Simulation summary

According to r2SCAN, Ti$_5$PdIn$_4$ (P4/mmm, No. 123) has a per-atom electron population of the occupied In(5p) states of 2.5 and a band center ε_5p − E$_F$ of occupied In states of -3.17 eV.
At the r2SCAN level, Mn$_3$Pd$_{12}$Al (P4/mmm, No. 123) shows a per-atom electron population of the occupied Mn(3d) states of 5.4, a band center ε_3d − E$_F$ of occupied Mn states of -2.89 eV, a per-atom electron population of the occupied Pd(4d) states of 9.3, a band center ε_4d − E$_F$ of occupied Pd states of -2.73 eV, a per-atom electron population of the occupied Al(3p) states of 1.9 and a band center ε_3p − E$_F$ of occupied Al states of -3.93 eV.
At the r2SCAN level, ScCrPoO$_6$ (P$\bar{3}$1c, No. 163) shows a per-atom electron population of the occupied O(2p) states of 4.9 and a centroid of the occupied O 2p PDOS (E$_{VBM}$ = 0) of -3.47 eV.
At the r2SCAN level, BaMgAu$_4$In$_2$ (R$\bar{3}$m, No. 166) shows a per-atom electron population of the occupied In(5p) states of 2.6 and a band center ε_5p − E$_F$ of occupied In states of -3.11 eV.
According to r2SCAN, EuGa$_2$(SeO$_3$)$_4$ (P2/m, No. 10) has a per-atom electron population of the occupied Ga(4p) states of 0.7, a centroid of the occupied Ga 4p PDOS (E$_{VBM}$ = 0) of -8.50 eV, a per-atom electron population of the occupied Se(4p) states of 2.1, a centroid of the occupied Se 4p PDOS (E$_{VBM}$ = 0) of -8.66 eV, a per-atom electron population of the occupied O(2p) states of 4.7 and a centroid of the occupied O 2p PDOS (E$_{VBM}$ = 0) of -6.55 eV.
According to r2SCAN, BaNiPuS$_3$ (Cmcm, No. 63) has a per-atom electron population of the occupied Ba(5p) states of 6.0, a band center ε_5p − E$_F$ of occupied Ba states of -13.60 eV, a per-atom electron population of the occupied Ni(3d) states of 8.8, a band center ε_3d − E$_F$ of occupied Ni states of -1.70 eV, a per-atom electron population of the occupied Pu(6d) states of 2.5 and a per-atom electron population of the occupied Pu(5f) states of 5.3.
According to r2SCAN, LaBO$_3$ (lanthanum borate) (Ama2, No. 40) has a per-atom electron population of the occupied O(2p) states of 4.8 and a centroid of the occupied O 2p PDOS (E$_{VBM}$ = 0) of -2.57 eV.
At the r2SCAN level, Sc3RhAl3Ge2 (P-62m) shows a per-atom electron population of the occupied Ge(4s) states of 1.3, a band center ε_4s − E$_F$ of occupied Ge states of -9.52 eV, a per-atom electron population of the occupied Ge(4p) states of 3.2 and a band center ε_4p − E$_F$ of occupied Ge states of -3.46 eV.